isolated As⁰–Pt⁰ atom pair, lowest electronic state found, head-on collision, vs. center-of-mass energy / scalar-relativistic CCSD(T) (remark: not checked against measurements) / distance of closest approach at 300 eV 0.920 angstrom / distance of closest approach at 1000 eV 0.680 angstrom / distance of closest approach at 3000 eV 0.503 angstrom
isolated Co⁰–Zn⁰ atom pair, lowest electronic state found, head-on collision, vs. center-of-mass energy / scalar-relativistic CCSD(T) (remark: not checked against measurements; less sure, as one determinant describes the pair poorly) / distance of closest approach at 30 eV 1.242 angstrom
isolated Nb⁰–Pd⁰ atom pair, lowest electronic state found, head-on collision, vs. center-of-mass energy / scalar-relativistic LDA (remark: not checked against measurements) / distance of closest approach at 1000 eV 0.683 angstrom / distance of closest approach at 3000 eV 0.4836 angstrom
an isolated pair of neutral Kr and Tl atoms, lowest electronic state found, head-on collision, by centre-of-mass energy / scalar-relativistic PBE0 (remark: not checked against measurements; lacks spin-orbit coupling, which matters here) / distance of closest approach at 1 eV 2.549 angstrom / distance of closest approach at 3 eV 2.232 angstrom / distance of closest approach at 10 eV 1.873 angstrom / distance of closest approach at 30 eV 1.555 angstrom / distance of closest approach at 100 eV 1.230 angstrom
an isolated pair of neutral Be and Bi atoms, lowest electronic state found, head-on collision, by centre-of-mass energy / scalar-relativistic r²SCAN (remark: not checked against measurements; lacks spin-orbit coupling, which matters here) / distance of closest approach at 1 eV 1.813 angstrom / distance of closest approach at 3 eV 1.669 angstrom / distance of closest approach at 10 eV 1.430 angstrom / distance of closest approach at 30 eV 1.148 angstrom / distance of closest approach at 100 eV 0.857 angstrom
isolated La⁰–Ta⁰ atom pair, lowest electronic state found, head-on collision, vs. center-of-mass energy / scalar-relativistic Hartree-Fock (remark: not checked against measurements) / distance of closest approach at 1000 eV 0.757 angstrom / distance of closest approach at 3000 eV 0.558 angstrom
isolated O⁰–Mo⁰ atom pair, lowest electronic state found, head-on collision, vs. center-of-mass energy / scalar-relativistic CCSD(T) (remark: not checked against measurements) / distance of closest approach at 1 eV 1.298 angstrom / distance of closest approach at 3 eV 1.260 angstrom / distance of closest approach at 10 eV 1.167 angstrom / distance of closest approach at 30 eV 1.022 angstrom / distance of closest approach at 100 eV 0.827 angstrom / distance of closest approach at 300 eV 0.643 angstrom
an isolated pair of neutral Be and Pd atoms, lowest electronic state found, head-on collision, by centre-of-mass energy / scalar-relativistic MP2 (remark: not checked against measurements) / distance of closest approach at 1000 eV 0.3577 angstrom / distance of closest approach at 3000 eV 0.2208 angstrom
isolated N⁰–Y⁰ atom pair, lowest electronic state found, head-on collision, vs. center-of-mass energy / scalar-relativistic ωB97M-V (remark: not checked against measurements) / distance of closest approach at 1 eV 1.361 angstrom / distance of closest approach at 3 eV 1.311 angstrom / distance of closest approach at 10 eV 1.196 angstrom / distance of closest approach at 30 eV 1.038 angstrom / distance of closest approach at 100 eV 0.831 angstrom / distance of closest approach at 300 eV 0.626 angstrom
isolated Co⁰–Te⁰ atom pair, lowest electronic state found, head-on collision, vs. center-of-mass energy / scalar-relativistic Hartree-Fock (remark: not checked against measurements) / distance of closest approach at 1000 eV 0.623 angstrom / distance of closest approach at 3000 eV 0.4485 angstrom
isolated Y⁰–Ir⁰ atom pair, lowest electronic state found, head-on collision, vs. center-of-mass energy / scalar-relativistic ωB97M-V (remark: not checked against measurements) / distance of closest approach at 300 eV 0.946 angstrom / distance of closest approach at 1000 eV 0.711 angstrom / distance of closest approach at 3000 eV 0.522 angstrom
isolated Ga⁰–In⁰ atom pair, lowest electronic state found, head-on collision, vs. center-of-mass energy / scalar-relativistic ωB97M-V (remark: not checked against measurements) / distance of closest approach at 1000 eV 0.634 angstrom / distance of closest approach at 3000 eV 0.4571 angstrom
isolated Cl⁰–Ti⁰ atom pair, lowest electronic state found, head-on collision, vs. center-of-mass energy / scalar-relativistic CCSD(T) (remark: not checked against measurements) / distance of closest approach at 10 eV 1.430 angstrom / distance of closest approach at 30 eV 1.216 angstrom / distance of closest approach at 100 eV 0.934 angstrom / distance of closest approach at 300 eV 0.708 angstrom / distance of closest approach at 1000 eV 0.466 angstrom / distance of closest approach at 3000 eV 0.3046 angstrom
an isolated pair of neutral F and Na atoms, lowest electronic state found, head-on collision, by centre-of-mass energy / scalar-relativistic LDA (remark: not checked against measurements) / distance of closest approach at 1000 eV 0.3053 angstrom / distance of closest approach at 3000 eV 0.1749 angstrom
isolated C⁰–La⁰ atom pair, lowest electronic state found, head-on collision, vs. center-of-mass energy / scalar-relativistic CCSD(T) (remark: not checked against measurements) / distance of closest approach at 1 eV 1.466 angstrom / distance of closest approach at 3 eV 1.413 angstrom / distance of closest approach at 10 eV 1.293 angstrom / distance of closest approach at 100 eV 0.888 angstrom / distance of closest approach at 300 eV 0.654 angstrom / distance of closest approach at 1000 eV 0.4392 angstrom
an isolated pair of neutral Li and As atoms, lowest electronic state found, head-on collision, by centre-of-mass energy / scalar-relativistic ωB97M-V (remark: not checked against measurements) / distance of closest approach at 1 eV 1.674 angstrom / distance of closest approach at 3 eV 1.516 angstrom / distance of closest approach at 10 eV 1.199 angstrom / distance of closest approach at 30 eV 0.913 angstrom / distance of closest approach at 100 eV 0.659 angstrom / distance of closest approach at 300 eV 0.458 angstrom
isolated Hf⁰–Pt⁰ atom pair, lowest electronic state found, head-on collision, vs. center-of-mass energy / scalar-relativistic CCSD(T) (remark: not checked against measurements) / distance of closest approach at 300 eV 0.988 angstrom
an isolated pair of neutral K and Co atoms, lowest electronic state found, head-on collision, by centre-of-mass energy / scalar-relativistic PBE0 (remark: not checked against measurements) / distance of closest approach at 1000 eV 0.4968 angstrom / distance of closest approach at 3000 eV 0.3316 angstrom
isolated Be⁰–Zn⁰ atom pair, lowest electronic state found, head-on collision, vs. center-of-mass energy / scalar-relativistic LDA (remark: not checked against measurements) / distance of closest approach at 1000 eV 0.2982 angstrom / distance of closest approach at 3000 eV 0.1813 angstrom
isolated Rb⁰–Pd⁰ atom pair, lowest electronic state found, head-on collision, vs. center-of-mass energy / scalar-relativistic Hartree-Fock (remark: not checked against measurements) / distance of closest approach at 1 eV 2.231 angstrom / distance of closest approach at 3 eV 1.959 angstrom / distance of closest approach at 10 eV 1.672 angstrom / distance of closest approach at 30 eV 1.419 angstrom / distance of closest approach at 100 eV 1.143 angstrom / distance of closest approach at 300 eV 0.911 angstrom
isolated Zr⁰–Cd⁰ atom pair, lowest electronic state found, head-on collision, vs. center-of-mass energy / scalar-relativistic CCSD(T) (remark: not checked against measurements) / distance of closest approach at 1000 eV 0.692 angstrom / distance of closest approach at 3000 eV 0.4878 angstrom
isolated Sc⁰–Sb⁰ atom pair, lowest electronic state found, head-on collision, vs. center-of-mass energy / scalar-relativistic PBE0 (remark: not checked against measurements) / distance of closest approach at 1000 eV 0.607 angstrom / distance of closest approach at 3000 eV 0.4176 angstrom
isolated N⁰–Ca⁰ atom pair, lowest electronic state found, head-on collision, vs. center-of-mass energy / scalar-relativistic PBE0 (remark: not checked against measurements; the basis may hold a barely bound electron too tightly) / distance of closest approach at 300 eV 0.544 angstrom
isolated Ga⁰–W⁰ atom pair, lowest electronic state found, head-on collision, vs. center-of-mass energy / scalar-relativistic Hartree-Fock (remark: not checked against measurements; lacks spin-orbit coupling, which matters here) / distance of closest approach at 1 eV 2.194 angstrom / distance of closest approach at 3 eV 1.989 angstrom / distance of closest approach at 10 eV 1.703 angstrom / distance of closest approach at 30 eV 1.421 angstrom / distance of closest approach at 100 eV 1.127 angstrom
isolated Zn⁰–Se⁰ atom pair, lowest electronic state found, head-on collision, vs. center-of-mass energy / scalar-relativistic r²SCAN (remark: not checked against measurements) / distance of closest approach at 1 eV 1.743 angstrom / distance of closest approach at 3 eV 1.647 angstrom / distance of closest approach at 10 eV 1.469 angstrom / distance of closest approach at 30 eV 1.255 angstrom / distance of closest approach at 100 eV 1.004 angstrom / distance of closest approach at 300 eV 0.798 angstrom
isolated Li⁰–W⁰ atom pair, lowest electronic state found, head-on collision, vs. center-of-mass energy / scalar-relativistic r²SCAN (remark: not checked against measurements; lacks spin-orbit coupling, which matters here) / distance of closest approach at 1 eV 1.815 angstrom / distance of closest approach at 3 eV 1.616 angstrom / distance of closest approach at 10 eV 1.264 angstrom / distance of closest approach at 30 eV 1.000 angstrom / distance of closest approach at 100 eV 0.742 angstrom
isolated H⁰–Re⁰ atom pair, lowest electronic state found, head-on collision, vs. center-of-mass energy / scalar-relativistic ωB97M-V (remark: not checked against measurements) / distance of closest approach at 300 eV 0.3708 angstrom / distance of closest approach at 1000 eV 0.2231 angstrom / distance of closest approach at 3000 eV 0.1294 angstrom
an isolated pair of neutral P and Co atoms, lowest electronic state found, head-on collision, by centre-of-mass energy / scalar-relativistic r²SCAN (remark: not checked against measurements; r2SCAN's free Co atom has a configuration that isn't the lowest in CCSD(T)) / distance of closest approach at 1 eV 1.553 angstrom / distance of closest approach at 3 eV 1.475 angstrom / distance of closest approach at 10 eV 1.316 angstrom / distance of closest approach at 30 eV 1.113 angstrom / distance of closest approach at 100 eV 0.876 angstrom
an isolated pair of neutral Ru and Xe atoms, lowest electronic state found, head-on collision, by centre-of-mass energy / scalar-relativistic CCSD(T) (remark: not checked against measurements) / distance of closest approach at 3000 eV 0.518 angstrom
an isolated pair of neutral O and Ag atoms, lowest electronic state found, head-on collision, by centre-of-mass energy / scalar-relativistic ωB97M-V (remark: not checked against measurements) / distance of closest approach at 1000 eV 0.4553 angstrom / distance of closest approach at 3000 eV 0.2951 angstrom
isolated Cu⁰–I⁰ atom pair, lowest electronic state found, head-on collision, vs. center-of-mass energy / scalar-relativistic LDA (remark: not checked against measurements) / distance of closest approach at 1 eV 1.737 angstrom / distance of closest approach at 3 eV 1.673 angstrom / distance of closest approach at 10 eV 1.530 angstrom / distance of closest approach at 30 eV 1.335 angstrom / distance of closest approach at 100 eV 1.089 angstrom / distance of closest approach at 300 eV 0.871 angstrom
isolated La⁰–Hf⁰ atom pair, lowest electronic state found, head-on collision, vs. center-of-mass energy / scalar-relativistic Hartree-Fock (remark: not checked against measurements) / distance of closest approach at 1000 eV 0.752 angstrom / distance of closest approach at 3000 eV 0.555 angstrom